DFT results

At the r2SCAN+rVV10 on r2SCAN geometries level, the recoil ejection of Br from the surface of hydroxylated monoclinic HfO2(-111), with 2.3 terminal OH and 2.3 bridging OH per nm², then modified (OH replaced by Br: 0.8 per nm²) (kick along the outward normal to the Br atom, which has 3 Br-Hf bonds to the surface and is outermost, 1.31 nm² cell at 0 K) (remark: not checked against measurements) shows a frozen-atom removal energy (to take neutral Br far away with every atom frozen) of 5.22 eV.